Cs3Ca2PuO6 (space group C2/m); r2SCAN+U; absolute local spin moment on Pu including SOC 2.65 μ_B
LuFe$_{4}$Cm$_{3}$O$_{12}$ (space group Pm); r2SCAN+U; absolute local spin moment on Fe including SOC 3.92 μ_B; absolute local spin moment on curium including SOC 6.18 μ_B; net spin magnetisation including spin-orbit coupling 6.83 μB per formula unit